First-principles data

According to PBEsol ΔSCF on r²SCAN+rVV10 geometries, a surface Si atom (bonded to 3 Si, and to Ta of the adsorbate; 0.2 Å below the adsorbate-free surface's top heavy atom) beside reacted Ta(NtBu)(NEt2)3 (split into C12H29N3Ta (on Si) and C4H10N (on Si)) on bare Si(100), with buckled dimers (p(2×2)) (coverage 0.42 per nm²) (remark: its lab check passed, but had no case like this; other products may be lower) has a Si 2p3/2 core ionization energy (relative to the vacuum level of the surface with no adsorbate, calibrated using one experimental peak) of 104.50 eV and a binding energy offset of the silicon 2p3/2 photoemission peak from the substrate's own peak of 0.16 eV.

According to PBEsol ΔSCF on r²SCAN+rVV10 geometries, a surface Si atom (bonded to 3 N, and to C of the adsorbate; 0.4 Å above the adsorbate-free surface's top heavy atom) beside intact adsorbed GaMe3 on bare β-Si3N4(10-10) (coverage 0.76 per nm²) (remark: its lab check passed, but had no case like this; partly dissociated, with a bond stretched by over 18%; at best metastable, as a reacted form is lower) has a Si 2p3/2 core ionization energy (relative to the vacuum level of the surface with no adsorbate, calibrated using one experimental peak) of 107.43 eV and a binding energy offset of the silicon 2p3/2 photoemission peak from the substrate's own peak of 0.16 eV.

At the PBEsol ΔSCF on r²SCAN+rVV10 geometries level, a surface Si atom (bonded to 3 Co and 2 Si, and to Cl of the adsorbate; level with the adsorbate-free surface's top heavy atom) beside reacted GaCl3 (split into Cl2Ga (on Co and Si) and Cl (on Co and Si)) on pristine CoSi$_{2}$(111) terminated by a complete Si–Co–Si triple layer (coverage = 0.91/nm2) (remark: its lab check passed, but had no case like this; other products may be lower) shows a Si 2p3/2 binding energy (referenced to the Fermi level, calibrated to one measured line) of 99.84 eV and a binding energy offset of the silicon 2p3/2 photoemission peak from the substrate's own peak of 0.26 eV.

According to r²SCAN ΔSCF on r²SCAN+rVV10 geometries, a surface Si atom (bonded to 3 O, and to C of the adsorbate; 2.3 Å below the adsorbate-free surface's top heavy atom) beside reacted GaMe3 (split into C2H6ClGa (with Cl from the slab, with no bond to the surface) and CH3 (on Si)) on α-cristobalite-type SiO$_{2}$(101) with a surface chlorine concentration of 4.9 × 10¹⁸ atoms m⁻² (coverage = 0.61/nm2) (remark: its lab check passed, but had no case like this; other products may be lower) has a Si 2p3/2 core ionization energy (relative to the vacuum level of the surface with no adsorbate, calibrated using one experimental peak) of 108.17 eV, a binding energy offset of the silicon 2p3/2 photoemission peak from the substrate's own peak of -0.87 eV, an initial-state Si 2p3/2 chemical shift referenced to the substrate signal of -0.79 eV and a final-state term of ΔE$_{B}$(Si 2p3/2) relative to the substrate peak of -0.08 eV.